Calculated properties

Within HSE06, a V$_\text{Ti}^{0}$ center (4-fold site) in C2 Ga1 Ti4 [Cmcm] (42-atom supercell) is found to have a mean density of states in a window of roughly ±0.4 eV centred on E$_F$ of 0.363 states/eV per atom.

Cl6 Cs1 In1 Zn1 [P312] was studied in PET-OMat-S (machine-learned potential), where its bulk modulus B equals 16 GPa.